a (210)-oriented CuAu-ordered In0.5Ga0.5Sb surface was studied in r2SCAN meta-GGA, where its surface formation energy equals 0.54 J m⁻².
a (21-30)-oriented Nb3Te4 surface in P63/m was studied in r²SCAN+rVV10, where its surface formation energy equals 0.78 J m⁻².